Crystal	Symmetry	Functional	Result
GaMoPd₆	P4/mmm, tetragonal	r2SCAN + SOC	orbital magnetic moment of molybdenum with spins along c -0.012 μ_B; Mo orbital moment for magnetization along the a axis -0.020 μ_B
Fe₈Nb₃Ni	R3m, rhombohedral	r2SCAN + SOC	magnetocrystalline anisotropy energy per unit volume -0.016 MJ/m³; E_MCA -0.0018 meV per magnetic atom